| Crystal | System | Method | Remark | log10 of the net rate per site in s⁻¹ at 150 °C, ignoring competing reactions | log10 of the net rate per site in s⁻¹ at 250 °C, ignoring competing reactions | log10 of the net rate per site in s⁻¹ at 350 °C, ignoring competing reactions |
|---|---|---|---|---|---|---|
| amorphous Si3N4 with 4.3 NH2 and 4.3 NH per nm² | reaction N-H* + Ru(acac)3 → N-Ru(acac)2* + Hacac (Ru(acac)3 = tris(acetylacetonato)ruthenium) at a full inhibitor layer of acetic acid (bound by AcOH + NH2* → C2H3O2* + NH3; 4.3 per nm²), less one molecule per cell,, 1.16 nm² cell, gas at 10 Pa | transition-state theory on rev-vdW-DF2//r²SCAN+rVV10 | not checked against measurements; from a constrained structure, not a true saddle; its edge-sharing tetrahedra may be unusually reactive; one patch of a glass that a learned potential made; the slab has a lower form; with estimated vibrations | -25.4 | -21.3 | -18.5 |
| bare tungsten(110) | reaction [C2H5O]* + Mo(NtBu)2(NMe2)2 → NMe2* + [C2H5O]Mo(NtBu)2(NMe2) (Mo(NtBu)2(NMe2)2 = bis(tert-butylimido)bis(dimethylamido)molybdenum) at a full inhibitor layer of ethanol (bound by EtOH → C2H5O* + ½ H2; 6.7 per nm²), surface cell area 1.48 nm², p = 10 Pa | transition-state theory on optB88-vdW//r²SCAN+rVV10 | not checked against measurements; a higher saddle may lie on the way; an inhibitor lifts off the surface, over an unknown barrier; from a constrained structure, not a true saddle; the separated products may be too high; with estimated vibrations | -27.7 | -23.7 | -20.9 |